{"formula": "MgCd2Zn3S3Se3", "sg": "P31m", "xc": "DFT-PBE", "density [g/cm³]": 4.443, "mean distance to the nearest neighbour [Å]": 2.474, "lattice constant a [Å]": 7.042, "lattice constant c [Å]": 6.774, "mean distance from Mg to its 4 nearest neighbours [Å]": 2.509, "mean distance from Cd to its 4 nearest neighbours [Å]": 2.602}
{"formula": "La₂OSeS", "sg": "Pmn2₁, #31", "xc": "DFT-PBEsol", "density [g/cm³]": 5.767, "mean distance to the nearest neighbour [Å]": 2.581, "lattice constant a [Å]": 4.097, "lattice constant b [Å]": 15.91, "lattice constant c [Å]": 7.152, "mean distance from S to its 3 nearest neighbours [Å]": 2.853}
{"formula": "TiRuNb₂O₈", "sg": "C222, #21", "xc": "DFT-PBEsol", "density [g/cm³]": 5.590, "mean distance to the nearest neighbour [Å]": 1.956, "lattice constant a [Å]": 5.612, "lattice constant b [Å]": 8.679, "lattice constant c [Å]": 5.644, "mean distance from Ti to its 6 nearest neighbours [Å]": 1.945}
{"formula": "Ba₂Cl₃F", "sg": "Pmc2₁, #26", "xc": "DFT-PBEsol", "density [g/cm³]": 4.380, "mean distance to the nearest neighbour [Å]": 2.896, "lattice constant a [Å]": 4.574, "lattice constant b [Å]": 8.688, "lattice constant c [Å]": 7.633, "mean distance from F to its 3 nearest neighbours [Å]": 2.738}
{"formula": "CsRb3Cl4", "sg": "Pm-3m", "xc": "DFT-PBEsol", "density [g/cm³]": 2.996, "mean distance to the nearest neighbour [Å]": 3.326, "lattice constant a [Å]": 6.652, "mean distance from Cs to its 6 nearest neighbours [Å]": 3.326, "mean distance from Rb to its 6 nearest neighbours [Å]": 3.326}
{"formula": "ordered Ba₀.₅Sr₀.₅", "sg": "Pm-3m, #221", "xc": "DFT-PBE", "density [g/cm³]": 3.169, "mean distance to the nearest neighbour [Å]": 4.246, "mean distance from Sr to its 8 nearest neighbours [Å]": 4.246, "mean distance from Ba to its 8 nearest neighbours [Å]": 4.246}
{"formula": "Ta₃HfNbC₅", "sg": "Cm, #8", "xc": "DFT-PBEsol", "density [g/cm³]": 12.48, "mean distance to the nearest neighbour [Å]": 2.213, "lattice constant a [Å]": 12.72, "lattice constant b [Å]": 3.060, "lattice constant c [Å]": 5.985, "β of the conventional cell [°]": 92.88}
{"formula": "TaNb3N4O4", "sg": "Cm", "xc": "DFT-PBE", "density [g/cm³]": 5.851, "mean distance to the nearest neighbour [Å]": 1.943, "lattice constant a [Å]": 13.13, "lattice constant b [Å]": 3.877, "lattice constant c [Å]": 6.785, "β of the conventional cell [°]": 107.8}